First-principles data

Formula & Symmetry & Case & Method & Remark & Result \\
\hline
MgZn3Te4(11-20) slab & P3m1 & film 8.7 angstroms in thickness & DFT-PBEsol & - & ionization energy 5.49 eV \\
LaOs2GaCuC & P4mm & - & PET-MAD-S 1.6 (machine-learned potential) & - & alloy formation enthalpy from the P4/mmm parent compounds LaOs2Ga2C and LaOs2Cu2C -51.22 meV atom⁻¹ \\
CaZrP(100) slab & P4/nmm & film 14.4 angstroms in thickness & r2SCAN+SOC & - & D(E) averaged from about 0.2 eV below to about 0.2 eV above EF 0.543 states/eV per atom \\
Zr2PtNi2 & P4/mbm & - & DFT-PBEsol & - & bulk modulus K 183 GPa \\
La5NiTe2 & Pbam & (010) surface, 18.8 Å film & DFT-r2SCAN & - & WF 2.77 eV \\
Li3IrO4 & P-1 & - & GAM & - & maximum spin magnetic moment on a single atom 1.058 Bohr magnetons \\
ZrSeTe & - & Te_{Se}^0 defect in a sheet, pure-element reservoirs, 48-atom supercell & PET-MAD-S 1.6 (machine-learned potential) & - & defect formation enthalpy ΔHf 0.74 eV \\
Cs2Ni3S4 & P63/mmc & Bi_{Ni} defect, 1 of 12 replaced & DFT-PBEsol & doubtful: the moment doesn't fit the electron count, so bands are partly filled on this k-mesh & total magnetic moment per cell 0.503 Bohr magnetons; maximum spin magnetic moment on a single atom 0.124 Bohr magnetons \\